Computed values

In$_2$Ga$_4$Sn [No. 65]; r2SCAN; NN Ga–Ga separation 2.84 Å; shortest In–Ga bond length 3.09 Å; NN Sn–Sn separation 3.12 Å
Ca2ThH8 [Immm]; r2SCAN; mean Bader charge on calcium atoms 1.50 e; mean Bader charge on thorium atoms 2.23 e; mean Bader charge on hydrogen atoms -0.65 e
W$_2$Ru$_5$Ir [No. 38]; r2SCAN; average volume per atom 14.1 Å³ per atom
NiGa2O4 [R3m]; r2SCAN+U; number of electrons in occupied 3d states per Ni atom 8.2; Ni 3d-band center vs. VBM (occupied states) -2.76 eV; number of electrons in occupied 4s states per Ga atom 0.5; Ga 4s-band center vs. VBM (occupied states) -6.58 eV; number of electrons in occupied 4p states per Ga atom 0.7; Ga 4p-band center vs. VBM (occupied states) -4.63 eV
Sr2TiO(AsO4)2 [Cc]; HSE06; calculated min. direct gap 4.82 eV; calculated band gap in the presence of spin-orbit coupling 4.80 eV
Sr$_2$ScIr$_4$Sn$_3$ [No. 115]; r2SCAN; interband imaginary permittivity ε″ at 3 eV 14; interband imaginary permittivity ε″ at 5 eV 6.3
K3Tl2US6 [P-1]; r2SCAN+rVV10; mean Bader charge on potassium atoms 0.81 e; mean Bader charge on thallium atoms 0.72 e; mean Bader charge on uranium atoms 2.19 e; mean Bader charge on sulfur atoms -1.01 e
TaNb$_6$Al [No. 200]; r2SCAN; L* (CIELAB colour) 83; a* coordinate in CIELAB color space 2; CIE b* 3; C*$_{ab}$ 3